Crystal; Space group; Functional; Harmonic mean of the directional hole effective masses [m_e]; Voigt–Reuss–Hill shear modulus [GPa]; Hill-averaged Young's modulus [GPa]; Stiffness matrix element C11 [GPa]; Stiffness matrix element C12 [GPa]
Ga5In3P8; P3m1; DFT-PBEsol; 0.263; 41.68; 105.6; 133.8; 49.29